Crystal  Case  Method  Remark  Result
gaseous V(vinyl)4  name: tetravinylvanadium  binary-encounter-Bethe (BEB) theory on G0W0 levels//ωB97X-D3(BJ)  not checked against measurements  total electron-impact ionization cross section at 10 eV 0.222 Å²; total electron-impact ionization cross section at 12 eV 2.09 Å²; total electron-impact ionization cross section at 15 eV 5.21 Å²; total electron-impact ionization cross section at 20 eV 11.0 Å²; total electron-impact ionization cross section at 30 eV 19.0 Å²; total electron-impact ionization cross section at 50 eV 25.2 Å²
thermal ALD of TaN on N-terminated ε-TaN(10-11) by sequential exposure to Ta(CH3)3Cl2 and N2H4  doses: 10 Pa for 2 s then 100 Pa for 10 s, with 5 s purges  a mean-field microkinetic model on rev-vdW-DF2 (worse than guessing on published processes)  this model missed its lab check; the model lacks some of a nitride's states, so a lack of growth may be false; growth from the precursor alone may be false; the model has no sink for the precursor's carbon, so any that stays limits growth; no growth of TaN, with solid C favoured; that may be false, as this functional puts deposition too far uphill; the amount may depend on the film's assumed reach  net N growth per cycle (200 °C) 0.0093 atoms/nm²; net Ta growth per cycle (200 °C) 0.0067 atoms/nm²